| Formula | Case | Method | Remark | C_Q(⁶⁷Zn) [MHz] |
|---|---|---|---|---|
| a-InGaZnO4 (cooling rate 3 K/ps) | Zn atom (bonded to 4 O at 1.94 to 1.97 Å), melt-quench model no. 2, without defects | HSE06 on r²SCAN geometries | such values missed their lab check; a learned potential made the glass | -13.5 |
| In-Zn-O in the amorphous phase (In:Zn at. ratio 1:3) | Zn atom (bonded to 4 O; 3.70 Å from the defect) at an O vacancy (charge 0; the missing O was bonded to 2 In and 1 Zn; nearest metals Zn at 1.6 Å, In at 1.9 Å, In at 2.3 Å, Zn at 2.7 Å and Zn at 3.1 Å) | HSE06 on r²SCAN geometries | such values missed their lab check; a learned potential made the glass; it may ionize in a larger cell; the sign means little, as η is near 1 | -14.4 |